With r2SCAN, we obtain for YSc₅In₂ (Pbam, #55) a states at the Fermi level per eV per atom of its element (Y 4d) of 0.64, a states at the Fermi level per eV per atom of its element (Sc 3d) of 0.78, a states at the Fermi level per eV per atom of its element (In 5s) of 0.004 and a states at the Fermi level per eV per atom of its element (In 5p) of 0.18.